Calculations on V_O near the HfO2/Ge(001) interface (0.4 Å into amorphous HfO2 from interface 1, the upper Ge(001) face against HfO2) with r2SCAN (remark: one site in one model; one charge is only metastable; a nearby site is lower; a lower state of another sort isn't counted; includes a wider rearrangement of the stack; a lower structure may be missing; a broken-symmetry spin state; the same calculation in HSE06 missed its lab check) yield an Et − Ev (+2/0), Ge of -0.29 eV.